DFT results

sinoite (Si2N2O), Si-site Sc, μ_tot(q = 0) = 1 μB, μ_tot(q = -1) = 0 μB / HISS (remark: such values missed their lab check) / vertical transition energy for radiative electron capture, initial charge state 0: 4.81 eV / vertical optical transition energy for electron ionization at q = -1: 7.21 eV / vertical emission energy for radiative hole capture at charge state -1: 0.22 eV / vertical photoionization energy for hole emission from charge state 0: 2.62 eV
monoclinic HfO2, Si–Si defect pair (Si_Hf–Si_Hf), μ_tot(q = 0) = 0 μB, μ_tot(q = -1) = 1 μB / DD-r2SCAN (remark: one charge is never the lowest (negative U); the host also self-traps holes; such values missed their lab check) / vertical emission energy for radiative hole capture at charge state -1: 2.70 eV
wurtzite AlN, Al-site Fe, μ_tot(q = 0) = 5 μB, μ_tot(q = -1) = 4 μB / DFT-r2SCAN (remark: such energies were too low in their lab check) / vertical transition energy for radiative electron capture, initial charge state 0: 1.19 eV / vertical optical transition energy for electron ionization at q = -1: 2.44 eV / vertical emission energy for radiative hole capture at charge state -1: 2.46 eV / vertical photoionization energy for hole emission from charge state 0: 3.71 eV
hexagonal GaN, Zn–vacancy defect pair (Zn_Ga–V_Ga), net magnetization 0 μB (q = 0), 1 μB (q = -1), metastable geometry for q = -1 / DFT-HSE06 (remark: the same atoms are lower as another defect; such energies were too low in their lab check) / vertical transition energy for radiative electron capture, initial charge state 0: 0.19 eV / vertical optical transition energy for electron ionization at q = -1: 2.16 eV / vertical emission energy for radiative hole capture at charge state -1: 1.05 eV / vertical photoionization energy for hole emission from charge state 0: 3.02 eV
cubic ZnSe, Zn-site Cr, μ_tot(q = 0) = 4 μB, μ_tot(q = -1) = 5 μB / DFT-HSE06 (remark: such energies were too low in their lab check) / vertical transition energy for radiative electron capture, initial charge state 0: 0.06 eV / vertical optical transition energy for electron ionization at q = -1: 0.50 eV / vertical emission energy for radiative hole capture at charge state -1: 1.92 eV / vertical photoionization energy for hole emission from charge state 0: 2.36 eV
monoclinic ZrO2 (space group P21/c), Zr-site Sr, μ_tot(q = +1) = 1 μB, μ_tot(q = 0) = 0 μB / DFT-HSE06 (remark: the same atoms are lower as another defect; such energies were too low in their lab check) / vertical transition energy for radiative electron capture, initial charge state +1: 2.99 eV
diamond (C), B-vacancy complex (B_C–V_C), μ_tot(q = +1) = 0 μB, μ_tot(q = 0) = 1 μB / DFT-r2SCAN (remark: such energies were too low in their lab check) / vertical transition energy for radiative electron capture, initial charge state +1: 3.78 eV / vertical optical transition energy for electron ionization at q = 0: 3.99 eV / vertical emission energy for radiative hole capture at charge state 0: 0.37 eV / vertical photoionization energy for hole emission from charge state +1: 0.58 eV
α-quartz SiO2, C–K defect pair (C_O–K_i), μ_tot(q = +3) = 0 μB, μ_tot(q = +2) = 1 μB / DD-r2SCAN (remark: it has rearranged away from the named sites; the same atoms are lower as another defect; the pair isn't bound at some charges; an unsure charge correction; such values missed their lab check) / vertical transition energy for radiative electron capture, initial charge state +3: 5.90 eV / vertical optical transition energy for electron ionization at q = +2: 10.56 eV / vertical photoionization energy for hole emission from charge state +3: 4.68 eV
4H-SiC (space group P63mc), Si–O defect pair (Si_C–O_i), C_k site, net magnetic moment 1 μB when the charge is +1 and 0 μB when it is 0 / DFT-HSE06 (remark: one charge is never the lowest (negative U); such energies were too low in their lab check) / vertical transition energy for radiative electron capture, initial charge state +1: 1.17 eV / vertical optical transition energy for electron ionization at q = 0: 2.71 eV / vertical emission energy for radiative hole capture at charge state 0: 0.43 eV / vertical photoionization energy for hole emission from charge state +1: 1.97 eV
zinc blende GaP (space group F-43m), Ga-site Cu, μ_tot(q = 0) = 2 μB, μ_tot(q = -1) = 1 μB / DFT-r2SCAN (remark: such energies were too low in their lab check) / vertical transition energy for radiative electron capture, initial charge state 0: 1.49 eV / vertical optical transition energy for electron ionization at q = -1: 1.65 eV / vertical emission energy for radiative hole capture at charge state -1: 0.20 eV / vertical photoionization energy for hole emission from charge state 0: 0.35 eV
HfZrO4 (space group Pc), O-site S, O site, 2 Hf + 2 Zr neighbours at a mean 2.19 Å, net moment 0 μB at charge +6 and 1 μB at charge +5 / DFT-r2SCAN (remark: it has rearranged away from the named sites; one charge is never the lowest (negative U); an unsure charge correction; a lower structure may be missing; such energies were too low in their lab check) / vertical transition energy for radiative electron capture, initial charge state +6: 0.88 eV
monoclinic Ga2O3, Li–H defect pair (Li_Ga–H_i), at the Ga site with 4 O neighbors (average distance 1.84 Å), spin moment 2 μB in the +1 charge state and 1 μB in the 0 charge state / HISS (remark: such values missed their lab check) / vertical transition energy for radiative electron capture, initial charge state +1: 2.23 eV / vertical optical transition energy for electron ionization at q = 0: 5.11 eV
sapphire (Al2O3), Al-site Ag, μ_tot(q = -1) = 1 μB, μ_tot(q = -2) = 0 μB / DD-r2SCAN (remark: such values missed their lab check) / vertical transition energy for radiative electron capture, initial charge state -1: 3.84 eV / vertical optical transition energy for electron ionization at q = -2: 7.02 eV / vertical emission energy for radiative hole capture at charge state -2: 3.13 eV / vertical photoionization energy for hole emission from charge state -1: 6.31 eV
cubic BAs (space group F-43m), B-site Bi, μ_tot(q = +2) = 0 μB, μ_tot(q = +1) = 1 μB / HISS (remark: such values missed their lab check) / vertical transition energy for radiative electron capture, initial charge state +2: 1.14 eV / vertical optical transition energy for electron ionization at q = +1: 1.32 eV / vertical emission energy for radiative hole capture at charge state +1: 0.83 eV / vertical photoionization energy for hole emission from charge state +2: 1.01 eV
diamond cubic Si (space group Fd-3m), Pt on Si's site next to interstitial Li, net spin 0 μB at charge +1 and 1 μB at charge 0 / HISS (remark: the spin is unsure; such values missed their lab check) / vertical transition energy for radiative electron capture, initial charge state +1: 0.69 eV / vertical optical transition energy for electron ionization at q = 0: 0.92 eV / vertical emission energy for radiative hole capture at charge state 0: 0.50 eV / vertical photoionization energy for hole emission from charge state +1: 0.73 eV
c-BN, B vacancy, μ_tot(q = -1) = 2 μB, μ_tot(q = -2) = 1 μB / HISS (remark: such values missed their lab check) / vertical transition energy for radiative electron capture, initial charge state -1: 2.80 eV / vertical optical transition energy for electron ionization at q = -2: 4.02 eV / vertical emission energy for radiative hole capture at charge state -2: 2.63 eV / vertical photoionization energy for hole emission from charge state -1: 3.85 eV
hexagonal La2O3 (space group P-3m1), Cr on La's site, net spin 3 μB at charge 0 and 4 μB at charge -1 / DFT-HSE06 (remark: the host also self-traps holes; such energies were too low in their lab check) / vertical emission energy for radiative hole capture at charge state -1: 1.22 eV / vertical photoionization energy for hole emission from charge state 0: 4.85 eV
ZB InP, In-site Ti, μ_tot(q = +1) = 0 μB, μ_tot(q = 0) = 1 μB / DFT-r2SCAN (remark: such energies were too low in their lab check) / vertical transition energy for radiative electron capture, initial charge state +1: 0.23 eV / vertical optical transition energy for electron ionization at q = 0: 0.52 eV / vertical emission energy for radiative hole capture at charge state 0: 0.51 eV / vertical photoionization energy for hole emission from charge state +1: 0.80 eV
alpha-quartz GeO2 (space group P3121), vacancy of O, net spin 1 μB at charge +1 and 0 μB at charge 0, in a metastable form at charge +1 / HISS (remark: one charge is never the lowest (negative U); such values missed their lab check) / vertical transition energy for radiative electron capture, initial charge state +1: 3.06 eV / vertical optical transition energy for electron ionization at q = 0: 6.57 eV / vertical emission energy for radiative hole capture at charge state 0: 0.34 eV / vertical photoionization energy for hole emission from charge state +1: 3.85 eV
periclase (MgO), Mg-site Ti, μ_tot(q = +1) = 1 μB, μ_tot(q = 0) = 2 μB / DFT-r2SCAN (remark: such energies were too low in their lab check) / vertical transition energy for radiative electron capture, initial charge state +1: 0.21 eV / vertical optical transition energy for electron ionization at q = 0: 2.71 eV / vertical emission energy for radiative hole capture at charge state 0: 2.98 eV / vertical photoionization energy for hole emission from charge state +1: 5.48 eV
bixbyite In2O3 (space group Ia-3), In-site Os, at the In site with 6 O neighbors (average distance 2.18 Å), spin moment 3 μB in the +2 charge state and 2 μB in the +1 charge state / DD-r2SCAN (remark: such values missed their lab check) / vertical transition energy for radiative electron capture, initial charge state +2: 0.15 eV / vertical optical transition energy for electron ionization at q = +1: 1.74 eV
anatase TiO2 (space group I41/amd), N on O's site, net spin 2 μB at charge +3 and 1 μB at charge +2, in a metastable form at charge +2 / DFT-HSE06 (remark: one charge is never the lowest (negative U); such energies were too low in their lab check) / vertical transition energy for radiative electron capture, initial charge state +3: 0.19 eV / vertical optical transition energy for electron ionization at q = +2: 2.95 eV